DFT results

* amorphous InGaZnO4, In atom (bonded to 6 O; 3.15 Å from the defect) at interstitial H (charge +1; as a hydroxyl; nearest metals Ga at 2.4 Å, Zn at 2.5 Å, Zn at 2.7 Å, Zn at 2.8 Å and Ga at 3.0 Å): HSE06 on r2SCAN geometries (remark: such values missed their lab check, which had only other elements; a learned potential made the glass) ¹¹⁵In quadrupolar coupling constant C_Q -95 MHz